DFT results

Task: estimate the RPA@PBEsol//r2SCAN+rVV10 result for the MoO2Cl2 adsorption complex on clean Mo(110) (0.89 intact molecules per nm²) (remark: not checked against measurements; partly dissociated, with a bond stretched by over 18%; at best metastable, as a reacted form is lower in r2SCAN+rVV10).
Answer: adsorption energy (negative if bound) -4.75 eV

Q: What does rev-vdW-DF2//r2SCAN+rVV10 give for GeH4 adsorbed on silicon (100)-(2×1) terminated with one F per dimer atom (0.85 intact molecules per nm²) (remark: not checked against measurements)?
A: The adsorption energy (negative if bound) is -0.20 eV.

Task: estimate the HSE06-D3//r2SCAN+rVV10 result for BCl3 adsorbed on silanol-terminated α-quartz SiO2(0001), 9.7 geminal Si–OH nm⁻² (0.70 intact molecules per nm²) (remark: the same calculation in r2SCAN+rVV10 missed its lab check).
Answer: adsorption energy (negative if bound) -0.71 eV

Q: What does RPBE-D3//r2SCAN+rVV10 give for fluorinated α-Al2O3(0001) (15.3 bridging F/nm²) with adsorbed WCl6 (0.73 intact molecules per nm²) (remark: not checked against measurements)?
A: The adsorption energy (negative if bound) is -0.40 eV.

Q: What does rev-vdW-DF2//r2SCAN+rVV10 give for Cl adsorbed on the clean a-HfO2 surface (adsorbate loading of 0.84 per nm²) (remark: not checked against measurements; one small patch, and a learned potential made the glass)?
A: The adsorption energy (negative if bound) is -1.74 eV and the ΔE_ads relative to ½ Cl2(g) is -0.32 eV.